{"formula": "ReB", "sg": "P63/mmc", "xc": "r2SCAN meta-GGA", "formation energy [eV atom⁻¹]": -0.23}
{"formula": "orthorhombic In2 Rb2 S3 Te1", "sg": "Fmm2", "xc": "r2SCAN+rVV10 with the gap of HSE06, with independent particles", "extinction coefficient k of the film at 193 nm": 1.60, "real part of the film's complex refractive index at 193 nm": 2.39}
{"formula": "MgMo2O7", "sg": "P21/c", "case": "temperature: 300", "xc": "HSE06 hybrid DFT", "κ_L,c (300 K, BTE, HSE06) [W/m·K]": 0.99}
{"formula": "cubic Ba3 Nb4 O12", "sg": "Im-3m", "xc": "r2SCAN meta-GGA", "calculated band-gap energy [eV]": 0.00}
{"formula": "orthorhombic Al2 Bi1 Sb2", "sg": "Pmn21", "xc": "r2SCAN meta-GGA", "calculated band-gap energy [eV]": 0.00}
{"formula": "hexagonal calcium diboride (CaB2)", "sg": "P6/mmm", "xc": "isotropic Eliashberg theory in r2SCAN", "isotropic Eliashberg T_c [K]": 31.6}
{"formula": "hexagonal B4 S1 Sc2 Ti1", "sg": "P-6m2", "xc": "r2SCAN meta-GGA", "bulk modulus K [GPa]": 186}
{"formula": "rhombohedral Co1 Fe4 Ni2(10-14) slab", "sg": "R-3m", "xc": "r2SCAN meta-GGA", "surface formation energy [J m-2]": 2.49}
{"formula": "rhombohedral C3 Re1 W2(10-10) slab", "sg": "R32", "xc": "r2SCAN meta-GGA", "surface formation energy [J m-2]": 3.80}
{"formula": "tetragonal Ge5 Si2 Ti9", "sg": "I-42m", "xc": "DFT (PBEsol)", "mean atomic volume [Å3/atom]": 15.2}
{"formula": "LiGaAl2SnAs4", "sg": "P3m1", "xc": "r2SCAN meta-GGA", "formation energy [eV atom⁻¹]": -0.49}
{"formula": "orthorhombic Ho2 Li1 O3", "sg": "Immm", "xc": "r2SCAN meta-GGA", "formation energy [eV atom⁻¹]": -3.18}
{"formula": "orthorhombic Ir3 O8 Ru1", "sg": "Immm", "xc": "r2SCAN meta-GGA", "median-to-maximum ratio of the plasma frequencies along the three principal axes": 0.92, "solar absorptance of a flat surface [%]": 59, "visible light transmittance of a film 10 nm thick [%]": 75, "quasi-static Q_LSPR (−ε_1/ε_2) at 633 nm": 0.28, "power reflection coefficient at 633 nm [%]": 35, "variation of reflectance R with polarisation at 633 nm [points]": 25}
{"formula": "orthorhombic As1 Hg1 P1", "sg": "C2221", "case": "temperature: 600, bands: hse06, carriers: holes, doping: 19", "xc": "strained cells' stresses (r2SCAN+rVV10)", "input longitudinal modulus for the AMSET calculation [GPa]": 55}
{"formula": "V3W", "sg": "R-3m", "case": "(10-11) surface", "xc": "DFT (PBEsol)", "surface formation energy [J m-2]": 3.24}
{"formula": "orthorhombic lithium metasilicate (Li2SiO3)", "sg": "Cmc21", "case": "(100) surface plane", "xc": "r2SCAN meta-GGA", "surface formation energy [J m-2]": 0.69}
{"formula": "tetragonal B2 C1 Pm1 Pt2", "sg": "I4/mmm", "xc": "r2SCAN meta-GGA", "ρ_calc [g cm⁻³]": 11.99, "formation energy with respect to competing phases [meV atom⁻¹]": 22, "total density of states (TDOS) at E_F [per eV per atom]": 0.35}
{"formula": "Cs4CdIn2Si20", "sg": "P42/mmc", "xc": "HSE06 hybrid DFT", "total magnetic moment per atom [μ_B/atom]": 0.00}
{"formula": "rhombohedral Bi2 Mg1 Te4", "sg": "R-3m", "xc": "HSE06+D3", "calculated lowest direct bandgap [eV]": 0.97, "ρ_calc [g cm⁻³]": 7.48, "formation energy with respect to competing phases [meV atom⁻¹]": 7}
{"formula": "monoclinic S1 Si3 Te5", "sg": "P21/c", "xc": "r2SCAN meta-GGA", "mean atomic volume [Å3/atom]": 32.9}
{"formula": "La3Ti4Si2N11", "sg": "P4bm", "xc": "at 0 K, r2SCAN", "largest clamped electro-optic coefficient [pm/V]": 4.10, "maximum clamped electro-optic figure of merit n³r [pm/V]": 70.3, "maximum clamped n³r/ε (ε along the applied field) [pm/V]": 4.27}
{"formula": "monoclinic copper pyrovanadate (Cu2V2O7)", "sg": "P21/c", "case": "gap: HSE06, wavelength: 193, period: 100, width: 27, height: 150", "xc": "Meep, on r2SCAN+U with the gap of HSE06", "wire-grid polarisation extinction ratio for 193 nm light [dB]": 48.0, "wire-grid transmission for the passed polarisation at 193 nm [%]": 35}
{"formula": "trigonal Li5 Nb5 O18 W1", "sg": "P3", "xc": "r2SCANh", "ε_s": 37.9}
{"formula": "monoclinic Cu2 In2 S5 Zn1", "sg": "Cm", "xc": "AMSET without the carriers' screening of phonons (r2SCAN's bands fitted to HSE06's, with spin-orbit coupling)", "relative contribution of polar optical phonons to hole scattering in the pure crystal at 600 K [%]": 93, "ratio of the maximum p-type power factor along the best axis to the worst-axis power factor at the same carrier concentration (AMSET, 600 K)": 23.7, "(S²σ)_max for hole doping along the highest-PF axis (AMSET, T = 600 K) [μW/(cm K²)]": 15.7, "σ (p = 10¹⁹ cm⁻³, 600 K, AMSET) [S/cm]": 19, "μ_h (p = 10¹⁹ cm⁻³, 600 K, AMSET) [cm² V⁻¹ s⁻¹]": 12}
{"formula": "tetragonal Ge4 Si5 Sn1", "sg": "I-4", "xc": "HSE06 hybrid DFT", "calculated lowest direct bandgap [eV]": 1.70, "ρ_calc [g cm⁻³]": 4.09, "formation energy with respect to competing phases [meV atom⁻¹]": 37}
{"formula": "orthorhombic Al3 B4 W4", "sg": "Immm", "xc": "r2SCAN+rVV10", "shear modulus μ [GPa]": 165, "Young's modulus [GPa]": 408}
{"formula": "cubic C1 Tc3 Th1", "sg": "Pm-3m", "xc": "r2SCAN+rVV10", "total magnetic moment per atom [μ_B/atom]": 0.00}
{"formula": "orthorhombic Cu1 O2 Pd1", "sg": "Pmmm", "case": "temperature: 300", "xc": "r2SCAN+U", "Γ_4ph/Γ_total of heat-carrying phonons at room temperature (r2SCAN+U, BTE) [%]": 9.7, "phonon mean free path at 50% cumulative lattice thermal conductivity at room temperature (BTE, r2SCAN+U) [nm]": 85.3, "enhancement of lattice thermal conductivity by isotopic purification at room temperature (r2SCAN+U) [%]": 7.0}
{"formula": "orthorhombic Nb3 O8 Sr1", "sg": "Amm2", "xc": "r2SCAN meta-GGA", "ρ_calc [g cm⁻³]": 5.04, "formation energy with respect to competing phases [meV atom⁻¹]": 66, "E_coh per atom [eV atom⁻¹]": 6.63, "total density of states (TDOS) at E_F [per eV per atom]": 0.20}
{"formula": "orthorhombic Br5 Ca1 K1", "sg": "Pnma", "xc": "HSEsol", "calculated lowest direct bandgap [eV]": 2.80, "calculated E_gap with SO coupling [eV]": 2.67, "ρ_calc [g cm⁻³]": 2.99, "formation energy with respect to competing phases [meV atom⁻¹]": 43}
{"formula": "MnVO4", "sg": "C2/m", "xc": "r2SCAN+U", "total magnetic moment per atom [μ_B/atom]": 0.00}
{"formula": "tetragonal H8 Sn2 Ti5", "sg": "P4/mmm", "xc": "isotropic Eliashberg theory in PBEsol", "isotropic Eliashberg T_c [K]": 0.8}